First-principles data

Crystal, Symmetry, System, Method, Remark, Formation energy [eV]
CaCd₂As₂, #164, "neutral Cd antisite on the As site, 30-atom supercell, referenced to the pure elements", DFT-LDA, doubtful: it includes the strain energy of another functional's geometry, 2.47
ordered PbZr₀.₅Ti₀.₅O₃, #38, "neutral O vacancy (next to 2 Ti), 30-atom supercell, referenced to the pure elements", GGA-PBE, -, 4.42
LiYGa4, P-6m2, "neutral Y vacancy, 36-atom cell, from the pure elements", MACE-MPA-0 (machine-learned potential), -, 2.54
K2PtCl4, P4/mmm, "neutral K vacancy, 28-atom cell, from the pure elements", r2SCAN+D3(BJ)-ATM, -, 4.78
Ta₂NbN₃, #174, "neutral N vacancy, 36-atom supercell, referenced to the pure elements", MACE-MPA-0 (machine-learned potential), -, 2.17
ordered Cd₀.₇₅Zn₀.₂₅S₀.₂₅Se₀.₇₅, #160, "neutral Se vacancy, 32-atom supercell, referenced to the pure elements", GGA-PBE, -, 2.50
anatase hafnium dioxide, -, "neutral Hf vacancy, O-rich limit, 30-atom supercell", MACE-MPA-0 (machine-learned potential), -, 5.21
ordered MoS₁.₅Se₀.₅, #156, "neutral O in an interstitial position, 24-atom supercell, referenced to the pure elements", DFT-LDA, doubtful: it includes the strain energy of another functional's geometry, 0.84
MoReS₂Te₂, #44, "neutral Re vacancy, 24-atom supercell, referenced to the pure elements", r²SCAN, -, 2.39
MoAsI, #186, "neutral Mo antisite on the I site, 24-atom supercell, referenced to the pure elements", rev-vdW-DF2, -, 3.70
MgCdZnO3, P3m1, "neutral Zn-on-Mg antisite, 24-atom cell, from the pure elements", GGA-PBE, -, 2.84
ordered Ge₀.₇₅Si₀.₂₅O₂, #12, "neutral Ge vacancy (site 2 of 2), 36-atom supercell, referenced to the pure elements", DFT-LDA, doubtful: it includes the strain energy of another functional's geometry, 12.09
thallium bismuth sulfide, #166, "neutral Bi vacancy, in-plane strain: +1.5% biaxial, plane: (0001), cell size: 28 atoms, μ_i = μ_i(pure element)", GGA-PBE, -, 3.34
ordered In₀.₇₅Ga₀.₂₅Se₀.₇₅S₀.₂₅, #156, "neutral S vacancy, 32-atom supercell, referenced to the pure elements", PET-OMat-S (machine-learned potential), doubtful: it includes the strain energy of another functional's geometry, 2.11
ordered Hf₀.₇₅Zr₀.₂₅O₂, #38, "neutral O vacancy (site 1 of 6), 24-atom supercell, referenced to the pure elements", GGA-PBE, -, 6.00
LaTiGe₂, #63, "neutral Ge vacancy (5-fold site), 32-atom supercell, referenced to the pure elements", r²SCAN, doubtful: it includes the strain energy of another functional's geometry, 3.12